Within r²SCAN+U+rVV10, NiCoSnO5 [Cc, no. 9] (remark: the magnetic order is undecided) is found to have a largest local moment of 2.83 μB, a saturation magnetisation μ_0M_s of 0.00 T and a ferromagnetic stabilization energy relative to the lowest competing magnetic order of -32 meV per magnetic atom. MgMn4Ge3 [Ama2, no. 40] was studied in DFT-r2SCAN, where its largest local moment equals 3.56 μB, its saturation magnetisation μ_0M_s equals 0.00 T, its absolute spin polarisation at the Fermi level equals 0.00 % and its ferromagnetic stabilization energy relative to the lowest competing magnetic order equals -24 meV per magnetic atom. TiRu2O6 [Cmmm] was studied in DFT-r2SCAN, where its largest local moment equals 0.89 μB, its saturation magnetisation μ_0M_s equals 0.00 T, its absolute spin polarisation at the Fermi level equals 17 % and its ferromagnetic stabilization energy relative to the lowest competing magnetic order equals -59 meV per magnetic atom. Within DFT-r2SCAN, Mn5Sn [P-62m] is found to have a largest local moment of 3.81 μB, a saturation magnetisation μ_0M_s of 0.00 T, an absolute spin polarisation at the Fermi level of 0.00 % and a ferromagnetic stabilization energy relative to the lowest competing magnetic order of -82 meV per magnetic atom. Within r²SCAN+rVV10, Mn5CP2 [Cmcm, no. 63] is found to have a largest local moment of 3.22 μB, a saturation magnetisation μ_0M_s of 0.00 T and an absolute spin polarisation at the Fermi level of 0.00 %. Cs3FeI5 [Cmmm, no. 65] was studied in r²SCAN+U+rVV10, where its largest local moment equals 3.58 μB, its saturation magnetisation μ_0M_s equals 0.00 T and its ferromagnetic stabilization energy relative to the lowest competing magnetic order equals -6 meV per magnetic atom. Within DFT-r2SCAN, cubic perovskite BaCrO3 [Pm-3m] is found to have a largest local moment of 1.68 μB, a saturation magnetisation μ_0M_s of 0.00 T, an absolute spin polarisation at the Fermi level of 0.00 % and a ferromagnetic stabilization energy relative to the lowest competing magnetic order of -31 meV per magnetic atom. Within DFT-r2SCAN, Li2AgF6 [P21/c, no. 14] (remark: the magnetic order is undecided) is found to have a largest local moment of 0.40 μB, a saturation magnetisation μ_0M_s of 0.11 T and a ferromagnetic stabilization energy relative to the lowest competing magnetic order of 0.0 meV per magnetic atom.